When the reaction Te (adatom) + As (top layer) → Te (top layer) + As (adatom) (an adatom's exchange into the top layer) on clean (110) surface of AlAs (1.36 nm² cell) is calculated with transition-state theory on HSE06-D3(BJ)//r²SCAN+rVV10 (remark: not checked against measurements), the log10 of the rate constant in s⁻¹ at 400 °C is 6.7, the log10 of the rate constant in s⁻¹ at 550 °C is 7.8 and the log10 of the rate constant in s⁻¹ at 700 °C is 8.5.